DFT results

An O atom (bonded to 2 Ga and 1 Zn; 3.90 Å from the defect) at interstitial H (charge -1; as H on metal; nearest metals Ga at 1.7 Å, Zn at 1.8 Å, Ga at 2.2 Å, Zn at 3.0 Å and Ga at 3.1 Å) in gallium zinc oxide (amorphous, 2 Ga per 1 Zn) was studied in HSE06 on r2SCAN geometries (remark: such values missed their lab check; a learned potential made the glass; usually not the lowest form at this charge; the sign means little, as η is near 1), where its ¹⁷O quadrupolar coupling constant C_Q equals -4.72 MHz.
An O atom (bonded to 2 In and 2 Ga; 3.40 Å from the defect) at interstitial H (charge -1; as a hydroxyl; nearest metals Ga at 2.7 Å, Ga at 2.7 Å, In at 2.8 Å, In at 2.8 Å and Ga at 3.2 Å) in amorphous In-Ga oxide (In:Ga = 3:1) was studied in HSE06 on r2SCAN geometries (remark: such values missed their lab check; a learned potential made the glass; metals trap two of the electrons, and in HSE06 such forms are almost never as stable as charge +1; includes a lasting rearrangement of the glass), where its ¹⁷O quadrupolar coupling constant C_Q equals -3.04 MHz.
Within HSE06 on r2SCAN geometries, an O atom (bonded to 3 In and 1 Ga; 2.77 Å from the defect) at an O vacancy holding one H (charge -1; as H on metal; the missing O was bonded to 1 In and 2 Ga; nearest metals Ga at 1.8 Å, Ga at 2.0 Å, In at 2.4 Å, Ga at 2.8 Å and In at 3.1 Å) in amorphous In-Ga oxide (In:Ga = 2:1) (remark: such values missed their lab check; a learned potential made the glass; it may ionize in a larger cell; metals trap two of the electrons, and in HSE06 such forms are almost never as stable as charge +1) is found to have a ¹⁷O quadrupolar coupling constant C_Q of 2.75 MHz.
Within LAK on r2SCAN geometries, an O atom (bonded to 1 In, 1 Ga and 1 Zn; 3.48 Å from the defect) at an O vacancy with one H 3.7 Å away (charge -1; as H on metal; the missing O was bonded to 1 In and 2 Zn; the metals nearest to the vacant site are In at 1.7 Å, Zn at 1.8 Å, Zn at 1.9 Å, Zn at 2.5 Å and Zn at 3.2 Å) in a-InGaZnO4 at a low density of 5.24 g/cm³ (remark: such values missed their lab check; a learned potential made the glass; metals trap two of the electrons, and in HSE06 such forms are almost never as stable as charge +1) is found to have a ¹⁷O quadrupolar coupling constant C_Q of 5.20 MHz.